Simulation summary

When an O atom (bonded to 2 Ga and 1 Zn; 3.21 Å from the defect) at interstitial H (charge -1; as H on metal; nearest metals Zn at 1.6 Å, Zn at 1.8 Å, In at 2.7 Å, Zn at 3.2 Å and Zn at 3.6 Å) in amorphous InGaZnO4 (cooled at 270 K/ps) is calculated with HSE06 on r2SCAN geometries (remark: such values missed their lab check; a learned potential made the glass; the structure isn't a minimum in HSE06; usually not the lowest form at this charge), the nuclear quadrupole coupling constant C_Q of ¹⁷O is 4.75 MHz.